Computed values

1. TiN in Fm-3m, open step along [11-2] on the Ti-ended (111) surface, unreconstructed, one layer high, from the vicinal (153) surface with terraces 4.5 Å wide, lowest-energy edge termination in PBEsol at midway chemical potentials, whose least coordinated atom is Ti with 3 neighbours, with 1 more N atom per period than the crystal and its terraces would have: RPBE on rescaled PBEsol geometries (remark: the same calculation in r2SCAN+rVV10 missed its lab check; the unreconstructed terrace may be unstable against steps) formation energy per step period at the center of the chemical potential range bounded by the pure elements -856 meV, step energy per unit length at chemical potentials midway between the pure-element limits -163.2 meV/Å, formation energy per step period at the chemical potential of elemental titanium 679 meV, formation energy per step period at the chemical potential of elemental nitrogen -2390 meV